Simulation summary

formula & symmetry & method & transverse speed of sound in a polycrystal [km/s] & elastic Debye temperature [K] \\
\hline
triclinic ZnAlSn6Ca4 & No. 1 & PET-OMat-S (machine-learned potential) & 1.639 & 183.0 \\
monoclinic LaSr2NaS4 & No. 10 & PBEsol & 2.880 & 323.1 \\
rhombohedral PtRu3Gd2 & No. 166 & PBEsol & 2.155 & 277.5 \\
monoclinic Al4NbTaHf6 & No. 12 & PET-OMAD-S (machine-learned potential) & 2.211 & 277.1 \\
monoclinic SrBa3AsSe2I & No. 6 & PBEsol & 2.010 & 201.8 \\
triclinic Rb2AsPS4 & No. 1 & PBEsol & 1.413 & 150.3 \\
monoclinic Al3GaPSb3 & No. 6 & r2SCAN & 2.951 & 325.7 \\
HfTi2Fe2OsAl6 & Cm & PBEsol & 2.869 & 397.9 \\
orthorhombic ZnCdMg2Te4 & No. 25 & PET-MAD-S 1.6 (machine-learned potential) & 1.779 & 185.8 \\
trigonal Be8Se7O & No. 156 & PET-OMAD-S (machine-learned potential) & 3.678 & 487.3 \\
monoclinic ZrHf2Ca3Sb6 & No. 8 & PET-MAD-S 1.6 (machine-learned potential) & 2.238 & 243.0 \\
HfNbVN3 & P312 & PBEsol & 4.194 & 635.4 \\
orthorhombic Pd2Nb3Hf3 & No. 71 & PBEsol & 1.705 & 219.0 \\
orthorhombic dicalcium germanate (Ca2GeO4) & No. 40 & PBEsol & 2.908 & 411.2 \\
monoclinic Ga2Na2OSe3 & No. 5 & PBEsol & 1.741 & 207.5 \\
orthorhombic SnIr3Ti3Li3Si2 & No. 44 & PBEsol & 3.145 & 435.3 \\
Al2SSe2 & Imm2 & r2SCAN & 2.581 & 293.5 \\
Ag2CdGeTeSe3 & Cm & PBEsol & 1.567 & 175.4 \\
tetragonal Zn4SeS2Te & No. 82 & Stillinger-Weber (force field) & 2.687 & 315.6 \\
monoclinic Zn4Be2Se2TeS3 & No. 8 & PET-OMat-S (machine-learned potential) & 2.774 & 334.8 \\
monoclinic Zr4InScN6 & No. 12 & PET-OMat-S (machine-learned potential) & 4.295 & 616.7 \\
CdZn3TeSSe2 & Amm2 & Stillinger-Weber (force field) & 2.437 & 279.4 \\
tetragonal Co4LuY3C4 & No. 121 & MACE-MPA-0 (machine-learned potential) & 3.042 & 411.6 \\
tetragonal AlCo2FeC & No. 123 & PBEsol & 4.481 & 688.9 \\
orthorhombic Ir3Co3Sc2B4 & No. 65 & PBEsol & 3.451 & 508.2 \\
Hf3Sc3Ru4Ga2 & I4/mmm & PET-OMat-S (machine-learned potential) & 2.732 & 348.7 \\
K2ScSbS4 & P2/m & PBEsol & 3.025 & 347.2 \\
TiVSn2O8 & Immm & PBEsol & 4.193 & 624.9 \\
rhombohedral GeHfO3 & No. 160 & PBEsol & 2.548 & 353.6 \\
triclinic In2Bi2S5O & No. 1 & MACE-MPA-0 (machine-learned potential) & 1.606 & 186.9 \\
trigonal Cd3HgMg2S3Te3 & No. 157 & SevenNet-l3i5 (machine-learned potential) & 1.690 & 181.4 \\
monoclinic In3Sc2LaTe6 & No. 8 & PET-OMat-S (machine-learned potential) & 1.490 & 153.5 \\